Computed values

Formula; Symmetry; Functional; Remark; Mixing energy relative to AlB3PAs3 and AlB3PSb3 in the Pm structure [meV/atom]
Al2B6P2Sb5As; Cm, No. 8; HSE06; doubtful: it includes the strain energy of another functional's geometry; -25.45